Relaxed structures from a DFT study of the reaction SiHCl3* → SiCl3* + H* on Si-terminated TaSi2(10-12) precovered with 15.7 F per nm²

They can include metastable forms and reference structures, such as a clean host or a free molecule. Learned potentials proposed many of the starting structures, and made any amorphous part.

A slab (F24Si60Ta27), relaxed in rev-vdW-DF2 with the first 45 atoms held:
111
Lattice="14.3049 0 0 -4.6427 10.6756 0 0 0 25" pbc="T T F"
Si 10.787 1.638 6
Si 6.519 2.264 6.038
Si -0.298 5.197 6
Si 9.74 5.822 6.038
Si 2.923 8.755 6
Si -1.344 9.381 6.038
Si 13.721 0.529 6.488
Si 2.636 4.087 6.488
Si 5.857 7.646 6.488
Ta 8.317 0.564 6.88
Si 4.068 1.101 6.86
Ta 11.538 4.123 6.88
Si 7.289 4.66 6.86
Ta 0.454 7.681 6.88
Si 10.509 8.218 6.86
Ta 0.257 3.004 7.31
Ta 3.478 6.563 7.31
Ta 6.698 10.121 7.31
Ta 1.67 0.107 7.74
Ta 4.891 3.665 7.74
Ta 8.112 7.224 7.74
Si 9.069 3.049 7.759
Si -2.015 6.607 7.759
Si 1.205 10.166 7.759
Si 12.182 1.921 8.132
Si 1.098 5.48 8.132
Si 4.319 9.038 8.132
Si 6.761 2.045 8.581
Si 2.493 2.671 8.62
Si 9.981 5.604 8.581
Si 5.714 6.229 8.62
Si -1.103 9.162 8.581
Si 8.935 9.788 8.62
Si 9.695 0.936 9.069
Si -1.389 4.494 9.069
Si 1.831 8.053 9.069
Si 0.042 1.508 9.442
Si 3.263 5.067 9.442
Si 6.483 8.625 9.442
Ta 4.291 0.971 9.461
Ta 7.512 4.53 9.461
Ta 10.733 8.088 9.461
Ta 10.536 3.411 9.891
Ta -0.548 6.97 9.891
Ta 2.672 10.528 9.891
Ta 11.916 0.514 10.294
Si 5.033 3.448 10.339
Ta 0.852 4.104 10.329
Si 8.3 7.007 10.33
Ta 4.081 7.655 10.334
Si -2.819 10.571 10.349
Si 8.177 2.335 10.728
Si 0.272 9.431 10.712
Si 11.377 5.917 10.774
Si 2.754 2.476 11.166
Si 12.79 3.097 11.244
Si 5.943 6.031 11.163
Si 9.201 9.623 11.157
Si 1.702 6.656 11.269
Si 4.898 10.227 11.273
Si 5.696 1.395 11.635
Si -2.205 8.515 11.634
Si 8.94 4.943 11.66
Ta 6.813 8.515 11.92
Ta 0.325 1.395 11.973
Ta 3.554 4.913 11.957
Si 10.318 1.93 12.1
Si -0.815 5.494 12.133
Si 2.409 9.064 12.162
Ta 3.345 0.266 12.403
Ta 6.644 3.844 12.394
Ta 9.753 7.415 12.454
Ta 7.899 0.973 12.912
Ta 11.179 4.399 12.886
Ta -0.011 7.975 12.886
Si 12.361 0.835 12.982
Si 1.251 4.411 12.984
Si 4.583 7.827 12.967
Si 7.239 6.353 13.317
F 0.833 2.86 13.629
F 7.205 9.968 13.604
F 4.126 6.334 13.672
Si 0.863 10.373 13.654
Si -3.867 10.653 14.038
F 3.423 1.808 14.148
Si 3.844 3.437 14.05
F 9.725 9.144 14.067
Si 4.072 9.635 14.282
F 5.45 3.253 14.444
F -2.284 10.149 14.355
Si 8.073 3.598 14.527
Si 1.015 6.204 14.509
F 9.557 4.377 14.563
F 10.198 6.961 14.562
F -1.625 7.554 14.552
F 6.323 0.758 14.684
Si -2.583 6.178 14.71
F 12.048 1.349 14.759
F 8.67 2.034 14.791
F 0.639 9.18 14.847
F 7.101 6.506 14.938
Si 12.057 3.108 15.051
F 2.283 6.561 15.43
F 0.411 0.507 15.499
F 3.266 3.899 15.468
F -0.071 5.725 15.622
F -0.795 3.173 15.698
F 3.643 9.3 15.796
F 7.557 3.903 16
F 11.056 3.033 16.295
F 11.678 6.011 16.293
